At the AM05 level, Ta₃Nb₅ in P4/mmm, #123 shows a theoretical bandgap of 0.00 eV.

According to HSE06 hybrid DFT, Hf₂MoCu in Fm-3m, #225 has a theoretical bandgap of 0.00 eV.

According to PBEsol+D3(BJ), Mg₃Ga₂O₆ in R3m, #160 has a theoretical bandgap of 2.63 eV.

According to HSE06 hybrid DFT, Ti₂N₂O in I4/mmm, #139 has a theoretical bandgap of 1.74 eV.